First-principles data

At the PET-OMat-S (machine-learned potential) level, the (110) surface of NiH (Fm-3m) (15.8 Å film) shows a surface energy of 1.50 J/m2. According to rev-vdW-DF2, Cr incorporated on the W sublattice in TaWTe4 (P-6m2, No. 187) (1 out of 4) (remark: doubtful) has a density of states within about 0.4 eV of the Fermi level of 0.438 states/eV per atom. At the r2SCAN level, TaAl12 (001) (Im-3, No. 204) (film 3.8 angstroms in thickness) (remark: doubtful: it includes the strain energy of another functional's geometry) shows a surface energy of 1.26 J/m2. At the PBE+D3(BJ) level, a two-dimensional structure of Hf2Se3S3 (Pm, No. 6) (1 monolayer) shows a cleavage energy of 0.42 J/m2. At the optB88-vdW level, the neutral Zr self-interstitial in ZrTiSi4 (Amm2, No. 38) (30-atom supercell) shows a density of states within about 0.4 eV of the Fermi level of 0.407 states/eV per atom. According to rev-vdW-DF2, a two-dimensional structure of molybdenum dibromide dioxide (MoO2Br2) (Cc, No. 9) (1 monolayer) has an electron affinity of 5.92 eV. According to rev-vdW-DF2, a two-dimensional structure of NbSnS2Se2 (Pm, No. 6) (1 monolayer) (remark: doubtful) has a work function of 5.54 eV. At the PBEsol level, P substituting for C in Nb3CN2 (P-6m2) (1 in 4) shows a lattice constant a of 2.992 Å, a lattice constant c of 8.674 Å, a mean distance from the doped site to its 6 nearest neighbours of 2.350 Å and a change in volume per atom of 3.486 %. At the PBE level, Ru incorporated on the Co sublattice in CoNiSi4 (R-3m, No. 166) (1 out of 4) shows a density of states within about 0.4 eV of the Fermi level of 0.230 states/eV per atom. According to PW91, FeAg (P4/mmm) has a resistivity times mean free path, ρλ (mean over directions) of 7.565 10⁻¹⁶ Ω m², a resistivity times mean free path, ρλ (in the basal plane) of 7.152 10⁻¹⁶ Ω m² and a resistivity times mean free path, ρλ (along c) of 8.552 10⁻¹⁶ Ω m². According to PBEsol, a two-dimensional structure of In5GaSe3Te2S (remark: doubtful) has an electron affinity of 3.99 eV. At the PW91 level, a neutral Ni vacancy defect in 1T-nickel ditelluride (27-site supercell, μ_Ni at the Ni-rich limit) (remark: doubtful: it includes the strain energy of another functional's geometry) shows a defect formation energy of 0.83 eV. At the PBEsol level, HfTiSi2 (010) (Pmc21, No. 26) (film 5.1 angstroms in thickness) shows a density of states within about 0.2 eV of the Fermi level of 1.064 states/eV per atom. At the PBE level, Sn substituting for Al (site 2 of 3) in TiNbAl6 (Cmmm) (16.7% Sn) shows a density of states within about 0.4 eV of the Fermi level of 0.279 states/eV per atom. According to LDA, a two-dimensional structure of HfVS4 (P2/m, No. 10) (1 monolayer) has a density of states within about 0.2 eV of the Fermi level of 0.591 states/eV per atom, a spin polarisation near the Fermi level of 54.06 % and a largest spin moment on one atom of 0.718 μB. According to PBE, ferroelectric orthorhombic zirconia (100) (film 5.2 angstroms in thickness) has an electron affinity of 3.44 eV. Experimentally, ZrO2 (phase not stated) has an electron affinity of 2.5 eV.